Calculated properties

Sr2CuPbTe4 (space group P2/m) was studied in PET-OMat-S (machine-learned potential), where its ΔHf equals -0.8 eV per atom.
Within r²SCAN, CdHf3N4 (space group Pm-3m) is found to have a ΔHf of -1.3 eV per atom.
Within r²SCAN, PdCu2In (space group P4/mmm) is found to have a ΔHf of -0.2 eV per atom.
Na2TlPSe4 (space group No. 121) was studied in GGA-PBEsol, where its ΔHf equals -0.6 eV per atom.
Bi2LuO4F (space group No. 12) was studied in GGA-PBEsol, where its ΔHf equals -2.2 eV per atom.
Within r2SCAN+rVV10, SnPbW2S8 (space group No. 1) is found to have a ΔHf of -0.4 eV per atom.
Sc2AuAl3 (space group No. 25) was studied in optB88-vdW (remark: doubtful: it includes the strain energy of another functional's geometry), where its ΔHf equals -0.6 eV per atom.
Na2Li2SnO4 (space group No. 12) was studied in SevenNet-l3i5+D3(BJ) (machine-learned potential), where its ΔHf equals -1.8 eV per atom.